Simulation summary

Compound	Space group	Theory	Volume [A^3/atom]
BiGa3Au4La2	P-4m2	r2SCAN	22.4